Simulation summary

Calculations on a surface Cu atom (bonded to 8 Cu, and to N of the adsorbate; 0.2 Å above the adsorbate-free surface's top heavy atom; one of 3 alike) beside the adsorbed product of the step Ti(NMe2)4 → Ti(NMe2)3* + NMe2* on adsorbate-free Cu (100) facet (adsorbed at an areal density of 0.99/nm²) with RPBE ΔSCF on r²SCAN+rVV10 geometries (remark: its lab check passed, but had no case like this; the product may have lower forms) yield a Cu 2p3/2 BE (vs. EF, one-point calibration to experiment) of 932.39 eV and a binding energy offset of the copper 2p3/2 photoemission peak from the substrate's own peak of -0.42 eV.